Computed values

crystal	symmetry	system	functional	remark	result
amorphous SiO2 of ordinary density, built by bond switching	-	one triplet O2 molecule, at one cell's lowest site, centred 3.15 Å from the nearest atom of the undisturbed glass, closest contact O to O 3.14 Å	rev-vdW-DF2 on r2SCAN+rVV10 geometries	not checked against measurements; the glass is a bond-switching model; the search can miss sites where the gas takes an electron or reacts	binding energy of the dissolved species in the host (free gas as zero, negative if bound) -0.26 eV
MoN	Pnma	Ni on Mo's site, rich limits set by the pure elements or spontaneous vacancies, ignoring other compounds	optB86b-vdW on r2SCAN geometries	not checked against measurements; the perfect host can distort, which makes this less sure	dissolution energy of Ni from bulk Ni (Mo-rich) 1.90 eV; dissolution energy of Ni from bulk Ni (N-rich) 0.82 eV
Al3Sc	Pm-3m, No. 221	Sc-site Ge (Ge_Sc)	PBEsol on r2SCAN geometries	not checked against measurements	dissolution energy of Ge with elemental bulk Ge and Sc as reference states 3.09 eV
CoAl	Pm-3m, No. 221	B interstitial (B_i), most stable site, B next to 2 Co and 4 Al, B taken from B2H6 with release of H2	r2SCAN+rVV10 on rescaled r2SCAN geometries	not checked against measurements; run without spin, though r2SCAN would give the crystal moments	solution energy E_sol excluding zero-point energy 3.52 eV; E_sol incl. r2SCAN ZPE 3.22 eV
TiN	Fm-3m	Pd on N's site	r²SCAN	not checked against measurements	Pd impurity formation energy, referenced to bulk Pd and N2 7.04 eV
TaSi2	P6222	Ru on Ta's site, rich limits set by the pure elements or spontaneous vacancies, ignoring other compounds	optB86b-vdW on r2SCAN geometries	not checked against measurements	dissolution energy of Ru from bulk Ru (Ta-rich) 0.74 eV; dissolution energy of Ru from bulk Ru (Si-rich) -0.62 eV
Si2N2O glass	-	one triplet O2 molecule, at one cell's lowest site, centred 3.23 Å from the nearest atom of the undisturbed glass, closest contact O to O 3.07 Å	PBE0-D3(BJ) on r2SCAN+rVV10 geometries	not checked against measurements; a learned potential made the glass; the search can miss sites where the gas takes an electron or reacts	binding energy of the dissolved species in the host (free gas as zero, negative if bound) -0.26 eV
TaC	Fm-3m	Mn on Ta's site	RPBE on r2SCAN geometries	not checked against measurements	dissolution energy of Mn with elemental bulk Mn and Ta as reference states 2.13 eV